Computed values

We ran DFT-r2SCAN on an O atom (bonded to 3 In; 2.73 Å from the defect) at interstitial H (charge -1; as H on metal; nearest metals Zn at 1.7 Å, In at 2.1 Å, Ga at 2.2 Å, In at 3.2 Å and In at 3.7 Å) in amorphous In-Ga-Zn oxide (In:Ga:Zn = 4:1:1) (remark: not checked against measurements; a learned potential made the glass; usually not the lowest form at this charge; includes a lasting rearrangement of the glass; without the cell's charged background, about 0.2 eV higher per unit of positive charge; with the core hole its sign may differ) and found that its initial-state ΔBE(O 1s) vs. the O mean in the defect-free film is -0.45 eV and its initial-state O 1s core-level binding energy shift relative to the same atom in the defect-free structure is -0.01 eV.

We ran DFT-r2SCAN on an O atom (bonded to 1 In and 2 Zn; 3.35 Å from the defect) at interstitial H (charge +1; as a hydroxyl; nearest metals Ga at 2.4 Å, Zn at 2.5 Å, Zn at 2.7 Å, Zn at 2.7 Å and Zn at 3.2 Å) in amorphous InGaZnO4 of low density (4.75 g/cm³) (remark: not checked against measurements; a learned potential made the glass; without the cell's charged background, about 0.2 eV higher per unit of positive charge; with the core hole its sign may differ) and found that its initial-state ΔBE(O 1s) vs. the O mean in the defect-free film is 0.12 eV and its initial-state O 1s core-level binding energy shift relative to the same atom in the defect-free structure is 0.19 eV.

When an O atom (bonded to 2 In and 2 Ga; 2.61 Å from the defect) at interstitial H (charge -1; as a hydroxyl; nearest metals Zn at 2.3 Å, Ga at 2.5 Å, In at 2.7 Å, In at 2.7 Å and In at 2.7 Å) in amorphous InGaZnO_x (In/Ga/Zn molar ratio 3/2/1) is calculated with DFT-r2SCAN (remark: not checked against measurements; a learned potential made the glass; it may ionize in a larger cell; metals trap two of the electrons, and in HSE06 such forms are almost never as stable as charge +1; includes a lasting rearrangement of the glass; without the cell's charged background, about 0.2 eV higher per unit of positive charge; with the core hole its sign may differ), the initial-state ΔBE(O 1s) vs. the O mean in the defect-free film is 0.01 eV and the initial-state O 1s core-level binding energy shift relative to the same atom in the defect-free structure is -0.18 eV.

We ran DFT-r2SCAN on an O atom (bonded to 4 In; 3.11 Å from the defect) at interstitial H (charge +1; as a hydroxyl; nearest metals Zn at 2.4 Å, In at 2.6 Å, Ga at 2.6 Å, In at 2.8 Å and In at 3.1 Å) in amorphous InGaZnO_x (In/Ga/Zn molar ratio 5/1/3) (remark: not checked against measurements; a learned potential made the glass; without the cell's charged background, about 0.2 eV higher per unit of positive charge; with the core hole its sign may differ) and found that its initial-state ΔBE(O 1s) vs. the O mean in the defect-free film is 0.32 eV and its initial-state O 1s core-level binding energy shift relative to the same atom in the defect-free structure is 0.11 eV.

We ran DFT-r2SCAN on an O atom (bonded to 2 In and 1 Ga; 2.74 Å from the defect) at an O vacancy (charge 0; the missing O was bonded to 2 Ga and 1 Zn; nearest metals Zn at 1.5 Å, Ga at 1.6 Å, Ga at 2.3 Å, Ga at 2.5 Å and Ga at 3.4 Å) in amorphous InGaZnO_x (In/Ga/Zn molar ratio 2/1/1) (remark: not checked against measurements; a learned potential made the glass; with the core hole its sign may differ) and found that its initial-state ΔBE(O 1s) vs. the O mean in the defect-free film is -0.33 eV and its initial-state O 1s core-level binding energy shift relative to the same atom in the defect-free structure is 0.31 eV.

We ran DFT-r2SCAN on an O atom (bonded to 1 Ga and 3 Zn; 2.29 Å from the defect) at interstitial H (charge -1; as a hydroxyl; nearest metals Zn at 2.4 Å, Ga at 2.5 Å, Zn at 2.5 Å, Zn at 2.5 Å and Ga at 3.0 Å) in amorphous Ga-Zn oxide (Ga:Zn = 1:2) (remark: not checked against measurements; a learned potential made the glass; metals trap two of the electrons, and in HSE06 such forms are almost never as stable as charge +1; without the cell's charged background, about 0.2 eV higher per unit of positive charge; with the core hole its sign may differ) and found that its initial-state ΔBE(O 1s) vs. the O mean in the defect-free film is -0.37 eV and its initial-state O 1s core-level binding energy shift relative to the same atom in the defect-free structure is -0.29 eV.

We ran DFT-r2SCAN on an O atom (bonded to 4 Zn; 3.94 Å from the defect) at an O vacancy (charge 0; the missing O was bonded to 4 Zn; nearest metals Zn at 1.5 Å, Zn at 1.7 Å, Zn at 2.0 Å, Zn at 2.1 Å and Zn at 2.8 Å) in amorphous Ga-Zn mixed oxide with a molar Ga-to-Zn ratio of 1:5 (remark: not checked against measurements; a learned potential made the glass; with the core hole its sign may differ) and found that its initial-state ΔBE(O 1s) vs. the O mean in the defect-free film is -0.12 eV and its initial-state O 1s core-level binding energy shift relative to the same atom in the defect-free structure is 0.01 eV.

We ran DFT-r2SCAN on an O atom (bonded to 1 In and 2 Ga; 3.39 Å from the defect) at an O vacancy holding one H (charge -1; as H on metal; the missing O was bonded to 3 In; nearest metals In at 1.7 Å, In at 1.9 Å, In at 2.4 Å, Ga at 3.4 Å and In at 3.4 Å) in amorphous In-Ga mixed oxide with a molar In-to-Ga ratio of 1:1 (remark: not checked against measurements; a learned potential made the glass; metals trap two of the electrons, and in HSE06 such forms are almost never as stable as charge +1; without the cell's charged background, about 0.2 eV higher per unit of positive charge; with the core hole its sign may differ) and found that its initial-state ΔBE(O 1s) vs. the O mean in the defect-free film is 0.02 eV and its initial-state O 1s core-level binding energy shift relative to the same atom in the defect-free structure is -0.06 eV.

We ran DFT-r2SCAN on an O atom (bonded to 1 In, 1 Ga and 1 Zn; 3.76 Å from the defect) at an O vacancy holding two H (charge +2; as one H on metal and a hydroxyl; the missing O was bonded to 4 In; nearest metals In at 2.1 Å, In at 2.3 Å, In at 2.6 Å, In at 2.6 Å and In at 3.3 Å) in amorphous InGaZnO_x (In/Ga/Zn molar ratio 4/2/3) (remark: not checked against measurements; a learned potential made the glass; without the cell's charged background, about 0.2 eV higher per unit of positive charge; with the core hole its sign may differ) and found that its initial-state ΔBE(O 1s) vs. the O mean in the defect-free film is -0.21 eV and its initial-state O 1s core-level binding energy shift relative to the same atom in the defect-free structure is -0.22 eV.

When an O atom (bonded to 3 In and 1 Zn; 3.91 Å from the defect) at interstitial H (charge +1; as a hydroxyl; nearest metals Ga at 2.5 Å, Ga at 2.5 Å, In at 2.6 Å, Ga at 2.7 Å and In at 3.1 Å) in amorphous InGaZnO_x (In/Ga/Zn molar ratio 2/2/1) is calculated with DFT-r2SCAN (remark: not checked against measurements; a learned potential made the glass; without the cell's charged background, about 0.2 eV higher per unit of positive charge; with the core hole its sign may differ), the initial-state ΔBE(O 1s) vs. the O mean in the defect-free film is 0.60 eV and the initial-state O 1s core-level binding energy shift relative to the same atom in the defect-free structure is 0.14 eV.

When an O atom (neighbours Zn at 1.94 Å (which has 4 O), Zn at 1.97 Å (4 O), In at 2.29 Å (5 O), In at 2.47 Å (6 O); 1.57 Å from the defect) at an O vacancy holding one H (charge -1; as H on metal; the missing O was bonded to 2 In and 2 Zn; nearest metals Zn at 1.8 Å, In at 2.0 Å, In at 2.3 Å, Zn at 2.4 Å and Zn at 3.3 Å) in amorphous In-Zn mixed oxide with a molar In-to-Zn ratio of 1:3 is calculated with DFT-r2SCAN (remark: not checked against measurements; a learned potential made the glass; it may ionize in a larger cell; metals trap two of the electrons, and in HSE06 such forms are almost never as stable as charge +1; without the cell's charged background, about 0.2 eV higher per unit of positive charge; with the core hole its sign may differ), the initial-state ΔBE(O 1s) vs. the O mean in the defect-free film is -0.33 eV and the initial-state O 1s core-level binding energy shift relative to the same atom in the defect-free structure is -0.72 eV.

When an O atom (bonded to 2 In and 2 Zn; 3.86 Å from the defect) at an O vacancy holding one H (charge -1; as H on metal; the missing O was bonded to 3 In and 1 Zn; nearest metals Zn at 1.8 Å, In at 1.8 Å, In at 2.2 Å, Zn at 2.9 Å and In at 3.2 Å) in amorphous In-Zn oxide (In:Zn = 2:1) is calculated with DFT-r2SCAN (remark: not checked against measurements; a learned potential made the glass; it may ionize in a larger cell; metals trap two of the electrons, and in HSE06 such forms are almost never as stable as charge +1; without the cell's charged background, about 0.2 eV higher per unit of positive charge; with the core hole its sign may differ), the initial-state ΔBE(O 1s) vs. the O mean in the defect-free film is 0.01 eV and the initial-state O 1s core-level binding energy shift relative to the same atom in the defect-free structure is 0.06 eV.

We ran DFT-r2SCAN on an O atom (bonded to 2 In and 2 Ga; 2.56 Å from the defect) at an O vacancy holding one H (charge +1; as H on metal; the missing O was bonded to 1 In and 2 Ga; nearest metals Ga at 1.9 Å, In at 2.5 Å, Ga at 2.9 Å, Ga at 2.9 Å and Ga at 3.3 Å) in amorphous InGaZnO_x (In/Ga/Zn molar ratio 1/4/1) (remark: not checked against measurements; a learned potential made the glass; without the cell's charged background, about 0.2 eV higher per unit of positive charge; with the core hole its sign may differ) and found that its initial-state ΔBE(O 1s) vs. the O mean in the defect-free film is -0.10 eV and its initial-state O 1s core-level binding energy shift relative to the same atom in the defect-free structure is 0.15 eV.

When an O atom (bonded to 1 In, 1 Ga and 1 Zn; 2.00 Å from the defect) at interstitial H (charge -1; as a hydroxyl; nearest metals Ga at 2.4 Å, Zn at 2.7 Å, Ga at 2.8 Å, Zn at 2.8 Å and Zn at 3.0 Å) in amorphous InGaZnO_x (In/Ga/Zn molar ratio 3/1/1) is calculated with DFT-r2SCAN (remark: not checked against measurements; a learned potential made the glass; it may ionize in a larger cell; metals trap two of the electrons, and in HSE06 such forms are almost never as stable as charge +1; includes a lasting rearrangement of the glass; without the cell's charged background, about 0.2 eV higher per unit of positive charge; with the core hole its sign may differ), the initial-state ΔBE(O 1s) vs. the O mean in the defect-free film is -0.27 eV and the initial-state O 1s core-level binding energy shift relative to the same atom in the defect-free structure is 0.23 eV.

When an O atom (bonded to 4 Zn; 2.89 Å from the defect) at interstitial H (charge -1; as H on metal; nearest metals Zn at 1.7 Å, In at 2.0 Å, In at 2.8 Å, In at 3.0 Å and Zn at 3.1 Å) in amorphous In-Ga-Zn oxide (In:Ga:Zn = 5:1:6) is calculated with DFT-r2SCAN (remark: not checked against measurements; a learned potential made the glass; usually not the lowest form at this charge; without the cell's charged background, about 0.2 eV higher per unit of positive charge; with the core hole its sign may differ), the initial-state ΔBE(O 1s) vs. the O mean in the defect-free film is -0.08 eV and the initial-state O 1s core-level binding energy shift relative to the same atom in the defect-free structure is -0.07 eV.

We ran DFT-r2SCAN on an O atom (bonded to 4 In; 3.39 Å from the defect) at interstitial H (charge -1; as H on metal; nearest metals In at 1.8 Å, In at 2.0 Å, In at 2.2 Å, In at 3.0 Å and In at 3.4 Å) in amorphous In2O3 (remark: not checked against measurements; a learned potential made the glass; usually not the lowest form at this charge; includes a lasting rearrangement of the glass; without the cell's charged background, about 0.2 eV higher per unit of positive charge; with the core hole its sign may differ) and found that its initial-state ΔBE(O 1s) vs. the O mean in the defect-free film is -0.01 eV and its initial-state O 1s core-level binding energy shift relative to the same atom in the defect-free structure is 0.02 eV.